Calculations on a (101̄0)-oriented ε-TaN surface [No. 189] (t_film = 15.1 Å) with DFT (LDA) yield a DOS within ~0.2 eV of EF of 0.381 states/eV per atom.
Calculations on a (112̄0)-oriented ordered AlAs₀.₅Sb₀.₅ surface [No. 160] (t_film = 6.3 Å) with DFT (PBEsol) (remark: doubtful: it includes the strain energy of another functional's geometry) yield a surface energy σ of 0.70 J/m².
Calculations on a neutral Ta vacancy defect (site 1 of 3) in TaC [No. 186] (supercell size: 36 atoms) with DFT (PBEsol) yield a DOS within ~0.4 eV of EF of 0.384 states/eV per atom.
Calculations on a neutral O vacancy defect (site 1 of 4) in Zn₅CdO₆ [No. 25] (supercell size: 24 atoms) with DFT (PBE) yield a mean radial shift ⟨Δr⟩ of the defect's first neighbours (negative if inward) of -0.150 Å and a maximum host-atom displacement of 0.441 Å.
Calculations on a (001)-oriented C54-TiSi₂ surface (t_film = 8.6 Å) with WC yield a work function φ of 3.74 eV. In experiments on TiSi2 (Fddd), the work function is 3.95 eV.
Calculations on a (001) thin film of MgS (approx. thickness 10 Å, Cd instead of the outermost Mg) with HSE06@PBE yield a CBM depth below vacuum of 4.22 eV.
Calculations on N substituting for O in CdO [Fm-3m] (1 in 16) with DFT (PBE) yield a lattice parameter along the a axis of 4.784 Å, a mean distance between the dopant and its 6 nearest neighbours of 2.375 Å and a per-atom volume change ΔV/V0 of 0.048 %.
Calculations on an atomically thin sheet of NbAlN₂Br₂ [No. 6] (1 monolayer) with DFT (LDA) (remark: doubtful) yield a CBM depth below vacuum of 4.79 eV.
Calculations on a neutral Al vacancy defect in Al₄Ni₃Co [No. 229] (supercell size: 32 atoms) with DFT (PBEsol) (remark: doubtful) yield a M_tot per cell of 2.988 μB.
Calculations on a (112̄0)-oriented Nb₂TaN₃ surface [No. 187] (t_film = 5.9 Å) with DFT (PBEsol) yield a mean NN distance of 2.098 Å, a film thickness t from the outermost nuclear positions of 4.204 Å and a minimum interatomic distance of 2.031 Å.
Calculations on TaMo3S8 [P-6m2] with PBE+D3(BJ) yield a lattice parameter along the a axis of 3.187 Å and a c lattice constant of 24.04 Å.
Calculations on a neutral Ga vacancy defect (site 2 of 2) in ordered In₀.₂Ga₀.₄Al₀.₄As [No. 8] (30 atoms per supercell, pure elements as reference) with PBEsol+D3(BJ) (remark: doubtful: it includes the strain energy of another functional's geometry) yield a defect formation energy of 3.30 eV.
With DFT (PBEsol), we obtain for a (100)-oriented gamma''-Ni₃Nb surface (t_film = 7.2 Å) a theoretical energy band gap of 0.00 eV.
Calculations on the (11-20) surface of AlBN2 [P3m1] (8.6 Å film) with HSE06@PBE yield a theoretical lowest direct bandgap of 3.912 eV.
With RPBE, we obtain for SnGe2SiO8 [P2] (remark: doubtful: it includes the strain energy of another functional's geometry) a formation energy of -1.53 eV atom⁻¹.
With DFT (PBE), we obtain for BiGaMg₄ [No. 166] a DOS within ~0.4 eV of EF of 0.176 states/eV per atom.
Calculations on a (010)-oriented Cu₂GeSe₃ surface [No. 9] (t_film = 17.6 Å) with DFT (PBEsol) yield a mean NN distance of 2.367 Å, a film thickness t from the outermost nuclear positions of 16.19 Å and a minimum interatomic distance of 2.323 Å.
With SCAN, we obtain for ZnB2CSi [Pmn21] (remark: doubtful: it includes the strain energy of another functional's geometry) a formation energy of 0.43 eV atom⁻¹.
Calculations on Sn substituting for Bi (site 2 of 3) in a sheet of Bi3SbTe6 (1 in 6) with hybrid DFT (HSE06) (remark: doubtful: the k-mesh, or the interpolation on it, may be too coarse) yield a M_tot per cell of 0.500 μB and a highest spin moment of any atom of 0.079 μB.
Calculations on Fe₂MoB₄ [No. 71] with BLYP yield a net spin moment of 0.20 μB/atom.
Calculations on a C-on-N substitution (site 2 of 3) in Al₂Ga₂N₃As [No. 6] (16.7% C doping) with DFT (PBE) yield a DOS within ~0.4 eV of EF of 0.035 states/eV per atom.
With DFT (r2SCAN), we obtain for the (11-20) surface of RbO3Br [R3m] (9.2 Å film) an ionization potential of 6.93 eV.
With DFT (r2SCAN), we obtain for a (110)-oriented TaMgN₂ surface [No. 123] (t_film = 6.5 Å) a surface energy σ of 1.37 J/m².
With DFT (PBE), we obtain for a (010)-oriented ordered Hf₀.₅Zr₀.₅O₂ surface [No. 7] (t_film = 15.9 Å) a mean NN distance of 2.030 Å, a film thickness t from the outermost nuclear positions of 15.46 Å and a minimum interatomic distance of 1.995 Å.